{"compound": "CoHfO3", "space_group": "R-3", "method": "r2SCAN+U", "shear modulus [GPa]": 62, "Young's modulus [GPa]": 167}
{"compound": "K₂PdTe₂", "space_group": "Immm, No. 71", "method": "r2SCAN+rVV10", "formation energy [eV/atom]": -0.93}
{"compound": "Cs₃Nb₉Sb₇", "space_group": "Pmm2, No. 25", "method": "r2SCAN+rVV10", "remark": "the magnetic order is undecided", "magnetic moment [μB/atom]": 0.03}
{"compound": "Mg₂CdZn₂S₅", "space_group": "Pmm2, No. 25", "system": "face: (1 0 0)", "method": "a search for surface states (r2SCAN)", "calculated part of the gap that surface states fill [eV]": 0.00, "calculated reach of filled surface states into the gap [eV]": 0.00, "calculated reach of empty surface states into the gap [eV]": 0.00}
{"compound": "Lu₁₅Co₁₆Ni₁₇", "space_group": "F4̄3m, No. 216", "method": "DFT-r2SCAN", "magnetic moment [μB/atom]": 0.46}
{"compound": "GaSnF₇", "space_group": "P2₁, No. 4", "method": "r2SCAN+rVV10", "remark": "or more", "hole mass in the heaviest direction [mₑ]": 50}
{"compound": "NaNi₂AlO₆", "space_group": "Pnma, No. 62", "method": "r2SCAN+U+rVV10", "volume [Å³/atom]": 9.1}
{"compound": "chalcopyrite silver indium sulfide", "space_group": "I4̄2d, No. 122", "method": "DFT-r2SCAN", "electronic permittivity by r2SCAN": 6.64}
{"compound": "Mn₃N(001) surface", "space_group": "Pmma, No. 51", "system": "slab: large", "method": "DFT-r2SCAN", "adsorption energy of C by r2SCAN [eV]": 1.34, "adsorption energy of O by r2SCAN [eV]": -1.33, "adsorption energy of C less that of O by r2SCAN [eV]": 2.67}
{"compound": "Ca₁₆PtS₁₅", "space_group": "Im3̄m, No. 229", "method": "DFT-r2SCAN", "calculated band gap [eV]": 3.16}
{"compound": "VMo3O8", "space_group": "P1", "method": "DFT-r2SCAN", "shear modulus [GPa]": 114, "Young's modulus [GPa]": 298}
{"compound": "Tl₂Al(BO₃)₃", "space_group": "C2/c, No. 15", "method": "DD-r2SCANH with spin-orbit coupling", "excess of the least direct gap over the band gap by DD-r2SCANH [eV]": 0.32}